Calculated properties

Q: What does TASK give for RbKLiSb [P-6m2]?
A: The m<sub>h</sub>* (harmonic average over directions) is 0.922 m0.